Simulation summary

According to r²SCAN, a (102) slab of tetragonal ordered In0.75Ga0.25Sb in I-42m has an energy of adsorption of NH3 (r²SCAN meta-GGA) of -1.01 eV.

According to r²SCAN, a (101) slab of orthorhombic calcium palladium antimonide CaPd2Sb in Pnma (slab: large) has an energy of adsorption of NH3 (r²SCAN meta-GGA) of -0.94 eV.

At the r²SCAN level, Mo3B2 in P4/mbm (remark: −1.47 eV on another face) shows an energy of adsorption of NH3 (r²SCAN meta-GGA) of -1.19 eV.

According to r²SCAN, Ba3Cu4Sb4 in C2/m has an energy of adsorption of NH3 (r²SCAN meta-GGA) of -0.78 eV and a H2O adsorption energy minus NH3 adsorption energy with the r2SCAN meta-GGA functional of -0.204 eV.